Computed values

Compound, Case, Functional, O-H distance in the transition state (breaking bond) [Å], Magnitude of the transition state's imaginary frequency (rigid slab) [cm-1], Net Bader charge on the adsorbate in the transition state [e], Zero-point correction to the forward barrier [eV]
H₂O* decomposition to OH* + H* over Rh(111) in the presence of coadsorbed ethylcyclopentadienyl (EtCp) at 1.9 nm⁻², 1.57 nm² cell, rev-vdW-DF2, 1.53, 528, -0.32, -0.16